Calculated properties

- Ti₄CN₂ in I4̄m2: HSEsol volume 10.6 Å³ per atom
- MgBeGe2P4 in I-4, -2.4% biaxial strain in the (001) plane: rSCAN calculated smallest direct gap 1.656 eV
- Sn₂Ge₃ in Imma: DFT-LDA volume 26.2 Å³ per atom
- Ca₂RuN₂ in I4/mmm: DFT-LDA (remark: doubtful) density of states within about 0.2 eV of the Fermi level 0.577 states/eV per atom